| crystal | space group | case | method | remark | result |
|---|---|---|---|---|---|
| SrMgAgAl₂ | Imm2 | (010)-oriented surface, slab thickness = 4.5 Å | HSE12s | - | DOS near EF (about ±0.2 eV) 0.544 states/eV per atom |
| TaV2W3 | P4/mmm | - | r²SCAN | - | DOS near EF (about ±0.2 eV) 0.798 states/eV per atom |
| Ir₈In | I4/mmm | (110)-oriented surface, slab thickness = 11.6 Å | WC | - | DOS near EF (about ±0.2 eV) 1.234 states/eV per atom |
| V₆Mo | R-3 | (11-20)-oriented surface, slab thickness = 11.1 Å | GGA-PBEsol | - | DOS near EF (about ±0.2 eV) 1.465 states/eV per atom |
| Sc₂CuS | - | (110)-oriented film, slab thickness of about 10 Å, indexed in the ordered cell, Sc atoms nearest the surface replaced with Lu | r²SCAN | - | DOS near EF (about ±0.2 eV) 0.653 states/eV per atom |
| Hf₆MoAl | I4/mmm | - | r2SCAN+rVV10+SOC | - | DOS near EF (about ±0.2 eV) 0.771 states/eV per atom |
| anti-post-perovskite V₃PN | - | (110)-oriented surface, slab thickness = 11.7 Å | vdW-DF3-opt1 | - | DOS near EF (about ±0.2 eV) 0.852 states/eV per atom |
| Mn₂RuSn | F-43m | (110)-oriented surface, slab thickness = 6.4 Å | DFT-LDA | - | DOS near EF (about ±0.2 eV) 1.235 states/eV per atom; spin polarization around the Fermi energy -2.19 %; maximum spin magnetic moment on a single atom 3.157 Bohr magnetons |
| Ba₂Pt₆SiAs | R-3m | (11-20)-oriented surface, slab thickness = 6.7 Å | HISS | - | DOS near EF (about ±0.2 eV) 0.360 states/eV per atom |
| HfCoSi | Pnma | (001)-oriented surface, slab thickness = 10.5 Å | DFT-LDA | - | DOS near EF (about ±0.2 eV) 0.868 states/eV per atom |
| AuSn₅P₄ | I4/mmm | (100)-oriented surface, slab thickness = 5.9 Å | HSEsol | doubtful | DOS near EF (about ±0.2 eV) 0.316 states/eV per atom |
| CoPt₂Cu | R3m | (11-20)-oriented surface, slab thickness = 8.0 Å | GGA-PBEsol | - | DOS near EF (about ±0.2 eV) 1.074 states/eV per atom; maximum spin magnetic moment on a single atom 2.021 Bohr magnetons |